With r2SCAN, we obtain for CuF₈Mg₂ (space group C2/m, no. 12) a mass density of 3.685 g/cc, a mean NN distance of 1.884 Å, a cell parameter a of 8.887 Å, a unit cell dimension b of 6.592 Å, a cell parameter along the c axis of 4.075 Å and a ∠(a, c) of the conventional cell of 94.21 °.
Calculations on BaIrGa2 (space group Cmcm) with LAK (remark: doubtful: it includes the strain energy of another functional's geometry) yield an E_f of -0.6 eV atom⁻¹.